First-principles data

Crystal & Method & Remark & Result \\
\hline
system of one B atom and a single unsupported 1H-MoS$_2$ sheet without defects & HSE06-D3(BJ) on r2SCAN+rVV10 geometries & r2SCAN+rVV10 missed the one such barrier measured; the top may be in a higher spin state; the top is a crossing of two spin states, not a saddle; partly strain, at r2SCAN+rVV10's lattice constant & energy of the penetration transition state with respect to the isolated atom -2.27 eV \\
one S atom on freestanding h-BN monolayer with a 4-atom nanopore (one B and its 3 nearest neighbours missing) & r2SCAN+rVV10 & not checked against measurements; roughly relaxed, and needn't be a minimum or a saddle & energy relative to the free atom held at the neck of the widest channel 1.15 eV \\
single Br atom on free-standing h-BN (monolayer), four-atom vacancy of one N and its three neighbours, 6 rim–H terminations & HSE06-D3(BJ) on r2SCAN+rVV10 geometries & r2SCAN+rVV10 missed the one such barrier measured; partly strain, at r2SCAN+rVV10's lattice constant & energy of the penetration transition state with respect to the isolated atom 1.33 eV; through-sheet TS energy relative to ½ Br$_2$ 2.48 eV; TS energy for passing through the layer relative to the pristine-layer adatom 1.76 eV \\
one S atom on free-standing graphene with a four-atom hole (one C and its three neighbours) & HSE06-D3(BJ) on r2SCAN+rVV10 geometries & r2SCAN+rVV10 missed the one such barrier measured; bonds of the sheet break open; partly strain, at r2SCAN+rVV10's lattice constant & energy of the penetration transition state with respect to the isolated atom -5.20 eV; TS energy for passing through the layer relative to the pristine-layer adatom -4.67 eV \\
one V atom on free-standing monolayer 1T-PtS2 with one S vacancy in the upper face & RPBE on r2SCAN+rVV10 geometries & the same calculation in r2SCAN+rVV10 missed its lab check & transition-state energy relative to the isolated atom, for passage through the sheet -2.59 eV \\
one Se atom on freestanding h-BN monolayer with a 4-atom nanopore (one B and its 3 nearest neighbours missing) & HSE06-D3(BJ) on r2SCAN+rVV10 geometries & r2SCAN+rVV10 missed the one such barrier measured; bonds of the sheet break open; partly strain, at r2SCAN+rVV10's lattice constant & energy of the penetration transition state with respect to the isolated atom -3.57 eV; TS energy for passing through the layer relative to the pristine-layer adatom -3.09 eV \\
one Si atom on free-standing graphene with a 21.8° tilt boundary of pentagons and heptagons & HSE06-D3(BJ) on r2SCAN+rVV10 geometries & r2SCAN+rVV10 missed the one such barrier measured; bonds of the sheet break open; partly strain, at r2SCAN+rVV10's lattice constant & energy of the penetration transition state with respect to the isolated atom 2.67 eV; TS energy for passing through the layer relative to the pristine-layer adatom 3.21 eV \\
single Sn atom on freestanding 1H-MoS$_2$ monolayer with an S divacancy formed by removing the top and bottom S atoms of one column & rev-vdW-DF2 on r2SCAN+rVV10 geometries & the same calculation in r2SCAN+rVV10 missed its lab check & transition-state energy relative to the isolated atom, for passage through the sheet 0.70 eV \\
one Cl atom on free-standing pristine graphene & r2SCAN+rVV10 & r2SCAN+rVV10 missed the one such barrier measured; bonds of the sheet break open & energy of the penetration transition state with respect to the isolated atom 12.80 eV; through-sheet TS energy relative to ½ Cl$_2$ 14.09 eV \\
one S atom on free-standing monolayer 1H-WS2 with one S vacancy in the upper face & RPBE-D3(0) on r2SCAN+rVV10 geometries & r2SCAN+rVV10 missed the one such barrier measured; bonds of the sheet break open; the guest pulls one of the sheet's atoms from its place; changing places with one of the sheet's atoms may be far easier; partly strain, at r2SCAN+rVV10's lattice constant & energy of the penetration transition state with respect to the isolated atom 1.34 eV; TS energy for passing through the layer relative to the pristine-layer adatom 3.20 eV \\
single oxygen atom on a suspended single-layer 1H-MoS$_2$ membrane with one sulfur atom missing from its upper side & rev-vdW-DF2 on r2SCAN+rVV10 geometries & r2SCAN+rVV10 missed the one such barrier measured; bonds of the sheet break open; the guest pulls one of the sheet's atoms from its place; partly strain, at r2SCAN+rVV10's lattice constant & energy of the penetration transition state with respect to the isolated atom -1.10 eV; through-sheet TS energy relative to ½ O$_2$ 1.96 eV; TS energy for passing through the layer relative to the pristine-layer adatom 2.52 eV \\